| crystal | space group | system | functional | remark | specific surface energy [J m-2] |
|---|---|---|---|---|---|
| TlCaF5·H2O | No. 8 | (100) facet | r2SCAN+rVV10 | may be polar | 0.52 |
| CaY2O2 | I4/mmm | (001) surface | r2SCAN+rVV10 | - | 0.77 |
| Hf2TaW3 | R-3m | (10-17) surface | r²SCAN | - | 3.18 |
| SiB4CP4 | No. 8 | (001) facet | r2SCAN+rVV10 | may be polar | 2.63 |
| BeCr2O4 | No. 62 | (201) facet | r²SCAN | may be polar | 2.01 |
| Ti4Pt2C2N | No. 164 | (0001) facet | PBEsol | - | 1.23 |
| LiAsO3 | C2/m | (100) surface | PBEsol | - | 0.00 |
| TlCu2Se2 | No. 139 | (103) facet | r²SCAN | - | 0.29 |
| Lu7AgGe4O20 | No. 1 | (120) facet | r²SCAN | may be polar | 1.11 |
| PdSbS | No. 29 | (010) facet | r2SCAN+rVV10 | - | 0.52 |
| BaPt2Sn | No. 194 | (10-13) facet | r²SCAN | - | 0.82 |
| Zn7Ge(SH)12F4 | No. 5 | (100) facet | r²SCAN | - | 0.21 |
| MgNiPt5Au3 | No. 25 | (001) facet | r²SCAN | - | 1.11 |
| CsAu3S2 | No. 164 | (11-20) facet | r2SCAN+rVV10 | - | 0.42 |
| MgTa2O6 | No. 162 | (0001) facet | r²SCAN | - | 0.63 |
| ferroelastic K3Na(SeO4)2 | - | (310) facet | r²SCAN | - | 0.35 |
| CsHf2Te3Se | No. 11 | (001) facet | r2SCAN+rVV10 | - | 0.27 |
| Sc10Nb6C15 | No. 229 | (100) facet | r²SCAN | - | 1.47 |
| Lu2Co2Ga | No. 71 | (013) facet, without spin polarization | PBEsol | - | 1.63 |
| SiTeSe | No. 9 | (10-1) facet | r2SCAN+rVV10 | - | 0.56 |
| Ti10GaSb6 | No. 162 | (0001) facet | r²SCAN | - | 1.23 |
| Pt27Cu5 | No. 65 | (100) facet | r²SCAN | - | 2.06 |
| K3Sc4Te8 | No. 194 | (10-11) facet | r2SCAN+rVV10 | - | 0.46 |
| dolomite-type BaSn(BO3)2 | - | (10-17) facet | r²SCAN | - | 0.85 |
| Zr3Ru3SiP2 | P-62m | (21-31) surface | r²SCAN | - | 2.13 |
| Pt14CuGe | P2 | (11-2) surface | r²SCAN | - | 1.74 |
| Pr3RhTe4 | No. 122 | (310) facet | r2SCAN+rVV10 | - | 0.89 |
| ScZrNbAl3 | R3m | (01-12) surface | r²SCAN | - | 1.88 |
| Cr2AlC MAX phase | P63/mmc | (20-23) surface | r²SCAN | - | 2.16 |
| ordered BeSe0.75S0.25 | No. 186 | (10-10) facet | r²SCAN | - | 0.52 |
| Ba2ZnS3 | Pnma | (110) surface | r²SCAN | - | 0.56 |
| Mn2Co3Ni | No. 65 | (130) facet | r²SCAN | - | 2.31 |